Computed values

The (110) face of Sc4CoNi3 (P4/mmm, #123) (slab thickness = 6.6 Å) was studied in HSE06 hybrid DFT (remark: doubtful: it includes the strain energy of another functional's geometry), where its surface energy γ equals 1.6 J m-2.
MgCuP (P63/mmc, #194) was studied in r²SCAN+D3(BJ), where its mean density of states in a window of roughly ±0.4 eV centred on EF equals 0.085 states/eV per atom.
The (100) face of V5Ru2 (C2/m, #12) (slab thickness = 9.3 Å) was studied in BLYP, where its calculated band gap Eg equals 0.0 eV.
Within r2SCAN meta-GGA, the (11-20) surface of Ni2SnSb (P-6m2) (3.9 Å film) is found to have a work function φ of 4.6 eV.
Substitutional silver on the aluminum site in Pt2CuAl (P4/mmm, #123) (sublattice concentration 1/8) was studied in HSE06 hybrid DFT, where its mean density of states in a window of roughly ±0.4 eV centred on EF equals 0.190 states/eV per atom.
The (11-20) face of KCaBiI6 (P312, #149) (slab thickness = 11.8 Å) was studied in HSE12s, where its ionization energy equals 6.9 eV.
Within DFT (PBEsol), a neutral missing phosphorus atom (site 3 of 5) in In4Ga2P5As (Cm, #8) (36-atom cell, μi = μi(pure element)) is found to have a defect formation energy of 2.1 eV.
Within SCAN, substitutional lithium on the platinum site in K3PtH5 (P4/mbm, #127) (sublattice concentration 1/4) (remark: doubtful: it includes the strain energy of another functional's geometry) is found to have an energy of substitution of 3.8 eV.
Within HSE06 hybrid DFT, the (10-10) face of MgZnSSe (P63mc, #186) (slab thickness = 10.4 Å) is found to have a calculated direct gap Eg,dir of 2.901 eV.
The (11-20) face of MgBe2Zn2S5 (R3m, #160) (slab thickness = 5.5 Å) was studied in HSE06 hybrid DFT, where its EA equals 3.2 eV.
Cs2CuMnI5Cl (Fmm2) was studied in M06-SX, where its maximum local spin moment equals 4.409 μB.
Within r²SCAN+D3(BJ), a two-dimensional structure of WMoSe2Te2 (Cm, #8) (number of layers: 1) is found to have an EA of 3.9 eV.
Within DFT (PBEsol), RhCu5 (P4/mmm) is found to have a formation energy of 0.0 eV per atom.
Within HSE06 hybrid DFT, substitutional lithium on the zinc site in CdZn2Te3 (Cm, #8) (sublattice concentration 1/10) is found to have a calculated width of the largest electronic gap close to EF of 1.952 eV and a calculated E_LUMO − E_HOMO of 0.000 eV.
Within MACE-MPA-0 (machine-learned potential), Y2Sc2In2O (I4/mmm, #139) is found to have a bulk modulus B of 64 GPa.
Within DSH, substitutional lead on the gallium site in TiGa2F8 (C2/m, #12) (sublattice concentration 1/6) is found to have a calculated E_LUMO − E_HOMO of 3.002 eV, a total magnetization of the cell of 1 μB and a maximum local spin moment of 0.761 μB.